Computed values

Crystal; Space group; System; Method; Remark; Highest zone-center phonon frequency [cm⁻¹]
MgBiO3; R-3; -1% biaxial strain in the (10-10) plane; MACE-MPA-0 (machine-learned potential); without LO-TO splitting; 576
trigonal SrBa2As2; P-3m1, #164; -; PBEsol; without LO-TO splitting; 144
ZrSn2; I4/mcm; on the lattice of NbSn2; PBEsol; without LO-TO splitting; 259
Ta2GaC MAX phase; P63/mmc; -2.4% biaxial strain in the (0001) plane; SevenNet-l3i5 (machine-learned potential); without LO-TO splitting; 639
MgScTiCSn; Pmmm; +0.75% uniaxial strain along [010]; HSE03; without LO-TO splitting; 585
tetragonal SnPtRh2; P4/mmm, #123; -; HSE06; without LO-TO splitting; 224
rhombohedral Mg3Au2; R-3m, #166; at the lattice parameters of Au2Ag3; PBEsol; without LO-TO splitting; 275
tetragonal Co2CaSi2N; I4/mmm, #139; -; r2SCAN; without LO-TO splitting; 970